Calculated properties

r2SCAN predicts that the Al–Ga antisite pair in luzonite-type Ga₀.₇₅Al₀.₂₅As (charge: 0) has a total energy change on exchanging the positions of two nearby atoms of -0.01 eV.
r2SCAN predicts that Fe and Ir on each other's sites in FeIr3 (space group Pm-3m) (charge: 0) has a total energy change on exchanging the positions of two nearby atoms of 0.14 eV.